First-principles data

r2SCAN gives CoIrGa2 intermetallic in P4/mmm, no. 123 a density of 12.41 g/cm³, a cohesive energy of 4.68 eV/atom and a states at Fermi level of 0.198 per eV per atom.

r2SCAN predicts that CsPt8Si8 in P-1 has a density of 9.78 g/cm³, an energy above competing phases of 35 meV/atom, a cohesive energy of 5.55 eV/atom and a states at Fermi level of 0.18 per eV per atom.

r2SCAN gives YCoC in P42/mmc a density of 5.79 g/cm³, an energy above competing phases of -42 meV/atom, a cohesive energy of 5.86 eV/atom and a states at Fermi level of 0.33 per eV per atom.

r2SCAN gives V12O29 (vanadium oxide) in P1, no. 1 a density of 3.72 g/cm³ and a cohesive energy of 5.85 eV/atom.

r2SCAN predicts that Ca3N4 (calcium nitride) in P-1, no. 2 (treated as non-magnetic) has a density of 2.75 g/cm³, a cohesive energy of 4.38 eV/atom and a states at Fermi level of 0.317 per eV per atom.

r2SCAN gives AcTaO4 (actinium tantalum oxide) in P21/c, no. 14 a density of 8.18 g/cm³, an energy above competing phases of 99 meV/atom and a cohesive energy of 7.24 eV/atom.

r2SCAN+rVV10 predicts that PbLu4Se3 (lead lutetium selenide) in Pm-3m, no. 221 has a density of 9.99 g/cm³, an energy above competing phases of 62 meV/atom, a cohesive energy of 5.21 eV/atom and a states at Fermi level of 0.32 per eV per atom.

r2SCAN+rVV10 gives GaCl2F in P-1 a density of 3.21 g/cm³, an energy above competing phases of 41 meV/atom and a cohesive energy of 3.49 eV/atom.